[optB88-vdW//rev-vdW-DF2] CH3CH2I(ads) → CH2CH2I(ads) + H(ads) on Ru(0001) at an I precoverage of 4.9 nm⁻², supercell area of 1.02 nm² (remark: the same calculation in rev-vdW-DF2 missed its lab check on clean surfaces' barriers; the clean surface's value is doubtful): energy of the transition state less that on the clean surface, both relative to the gas = 1.70 eV
[optB88-vdW//rev-vdW-DF2] (CH3)3CNH2(ads) → CH3C(CH2)(CH3)NH2(ads) + H(ads) on Mo(110) at a F precoverage of 10.7 nm⁻², supercell area of 1.12 nm² (remark: the same calculation in rev-vdW-DF2 missed its lab check on clean surfaces' barriers; the layer has a lower arrangement that the search missed; the layer rearranges into a higher form than its reference, and a lower one may exist): energy of the transition state less that on the clean surface, both relative to the gas = 0.07 eV